DFT results

Compound  Space group  Case  Theory  Remark  Result
Pt3B2  R-3c  N substituting for B, 1 in 16  AM05  -  density of states within about 0.4 eV of the Fermi energy 0.226 states/eV per atom
YScTi$_2$V$_2$Ir$_4$  C222  -  DFT-LDA  -  density of states within about 0.4 eV of the Fermi energy 0.765 states/eV per atom; energy of mixing ΔE$_{mix}$ (reference states: YTiVIr$_2$ and ScTiVIr$_2$, both in space group I-4m2) 2.893 meV/atom
Zr3TiSe12  Cm  -  rev-vdW-DF2  -  density of states within about 0.4 eV of the Fermi energy 0.151 states/eV per atom; energy of mixing ΔE$_{mix}$ (reference states: ZrSe$_3$ and TiSe$_3$, both in space group P21/m) 7.393 meV/atom
ordered LaPd$_2$Ga$_{0.5}$Al$_{1.5}$  C222  neutral missing Pd atom (v$_{\mathrm{Pd}}$) (site 1 of 3), 30 atoms/cell  r²SCAN+SOC  -  density of states within about 0.4 eV of the Fermi energy 0.567 states/eV per atom
TaFeGe  P-62m  -  HSEsol  doubtful: the cells may be in different spin or electronic states, so their differences needn't come from the stated change  density of states within about 0.4 eV of the Fermi energy 0.422 states/eV per atom
KRuTeO$_6$  P312  neutral Ru interstitial (Ru$_{\mathrm{i}}$), 27 atoms/cell  DFT (PBEsol)  not the ground state  density of states within about 0.4 eV of the Fermi energy 0.322 states/eV per atom; spin polarization near the Fermi level -24.75 %; total magnetization of the cell 7 Bohr magnetons; maximum site-projected spin moment 1.173 Bohr magnetons
PdSi$_2$P$_3$  Imm2  neutral Si interstitial (Si$_{\mathrm{i}}$), 30 atoms/cell  DFT (PBEsol)  doubtful: the average over energy may be far from the value at the Fermi level itself, and can even change the other way  density of states within about 0.4 eV of the Fermi energy 0.170 states/eV per atom
iron(III) oxide  R-3c  Cu on the Fe site (Cu$_{\mathrm{Fe}}$), substituted fraction x = 1/16  DFT (PBEsol)  doubtful: the cells may be in different spin or electronic states, so their differences needn't come from the stated change  density of states within about 0.4 eV of the Fermi energy 0.737 states/eV per atom
Y$_4$FeGa$_{12}$  Im-3m  neutral missing Y atom (v$_{\mathrm{Y}}$), 34 atoms/cell  r²SCAN+rVV10  doubtful  density of states within about 0.4 eV of the Fermi energy 0.347 states/eV per atom; total magnetization of the cell 4.209 Bohr magnetons
CrRu2Co  P4/mmm  -  MVS  doubtful  density of states within about 0.4 eV of the Fermi energy 1.045 states/eV per atom; spin polarization near the Fermi level -18.06 %; maximum site-projected spin moment 2.984 Bohr magnetons
Ge$_3$SiC  Cm  Al on the Si site (Al$_{\mathrm{Si}}$) (next to 1 C), dopant: Al, 7.14%  DFT (PBEsol)  -  density of states within about 0.4 eV of the Fermi energy 0.088 states/eV per atom
B2 PdAl  -  -  MS-PBEl  doubtful  density of states within about 0.4 eV of the Fermi energy 0.332 states/eV per atom